First-principles data

We ran PET-OMat-S (machine-learned potential) on Mg$_{6}$TaNbN$_{6}$ (magnesium tantalum niobium nitride) (space group Amm2, No. 38) and found that its formation enthalpy is -0.8 eV per atom.